Calculated properties

When the (001) surface of RhGe [Pnma] (9.7 Å film) is calculated with PBE, the density of states within about 0.2 eV of the Fermi level is 0.532 states/eV per atom.
When the (111) facet of YB6 [Pm-3m] (7.0 Å film) is calculated with r2SCAN (remark: doubtful), the density of states within about 0.2 eV of the Fermi level is 0.078 states/eV per atom.
We ran r2SCAN+rVV10 on the (110) facet of CrB4 [Immm] (7.2 Å film) (remark: doubtful) and found that its density of states within about 0.2 eV of the Fermi level is 0.366 states/eV per atom.
We ran PBEsol on a thin film exposing the (100) face of AgIn (about 7 Å thick (on the ordered crystal's own axes), with Al for the outermost In) (remark: doubtful) and found that its density of states within about 0.2 eV of the Fermi level is 0.333 states/eV per atom.
When the (001) facet of VSi2 [Fddd] (12.5 Å film) is calculated with LDA, the density of states within about 0.2 eV of the Fermi level is 0.729 states/eV per atom.
We ran PBEsol on the (110) facet of CsCl-type MgPd (9.0 Å film) and found that its density of states within about 0.2 eV of the Fermi level is 0.400 states/eV per atom.
When the (010) facet of NaHfGa8 [C2/m] (9.0 Å film) is calculated with PBE, the density of states within about 0.2 eV of the Fermi level is 0.376 states/eV per atom.
We ran PBEsol on the (001) facet of B32 NaTl (7.5 Å film) (remark: doubtful) and found that its density of states within about 0.2 eV of the Fermi level is 0.600 states/eV per atom.
We ran revPBE on a thin film exposing the (100) face of ordered Hf0.5Ti0.5Si (about 7 Å thick (on the ordered crystal's own axes)) and found that its density of states within about 0.2 eV of the Fermi level is 0.581 states/eV per atom.
When a thin film exposing the (110) face of PtAgCuZn (about 9 Å thick (on the ordered crystal's own axes), with Au for the outermost Ag) is calculated with r2SCAN, the density of states within about 0.2 eV of the Fermi level is 0.359 states/eV per atom.
When the (10-10) facet of PtPdSi [P-62m] (5.6 Å film) is calculated with PBEsol, the density of states within about 0.2 eV of the Fermi level is 0.425 states/eV per atom.
When the (110) facet of bcc In (10.5 Å film) is calculated with PBE (remark: doubtful), the density of states within about 0.2 eV of the Fermi level is 0.515 states/eV per atom.
We ran r2SCAN on the (10-10) surface of TiNbC2 [R-3m] (5.4 Å film) and found that its density of states within about 0.2 eV of the Fermi level is 0.598 states/eV per atom.
When TaCu [R-3m] is calculated with PBE, the density of states within about 0.2 eV of the Fermi level is 0.765 states/eV per atom and the mean Fermi velocity is 5.203 10⁵ m/s.
When the (010) facet of Ta3WMo2 [Amm2] (6.4 Å film) is calculated with PBEsol, the density of states within about 0.2 eV of the Fermi level is 1.266 states/eV per atom.
We ran PBE on the (010) facet of HfZr2CN2 [Immm] (9.2 Å film) and found that its density of states within about 0.2 eV of the Fermi level is 0.243 states/eV per atom.
When Janus PtSSe [P3m1] is calculated with r2SCAN (remark: doubtful), the density of states within about 0.2 eV of the Fermi level is 0.116 states/eV per atom.
When the (110) facet of TaZrCN [P4/mmm] (6.7 Å film) is calculated with PBEsol, the density of states within about 0.2 eV of the Fermi level is 0.360 states/eV per atom.
When Ga3AsSb2 [P3m1] is calculated with revPBE (remark: doubtful), the density of states within about 0.2 eV of the Fermi level is 0.026 states/eV per atom.
When the (100) surface of Rb2PdAgF6 [I4/mmm] (9.2 Å film) is calculated with r2SCAN, the density of states within about 0.2 eV of the Fermi level is 0.331 states/eV per atom.
When LaB6 [Pm-3m] is calculated with r2SCAN, the density of states within about 0.2 eV of the Fermi level is 0.121 states/eV per atom.
We ran PBEsol on the (10-11) facet of IrCo6 [R-3] (4.2 Å film) and found that its density of states within about 0.2 eV of the Fermi level is 1.393 states/eV per atom, its spin polarisation near the Fermi level is -49.18 % and its largest spin moment on one atom is 1.934 μB.
We ran PBE on the (100) facet of InSb [Imm2] (16.8 Å film) (remark: doubtful) and found that its density of states within about 0.2 eV of the Fermi level is 0.392 states/eV per atom.
When the (100) facet of AuCu2Sn [Ama2] (8.7 Å film) is calculated with PBEsol, the density of states within about 0.2 eV of the Fermi level is 0.260 states/eV per atom.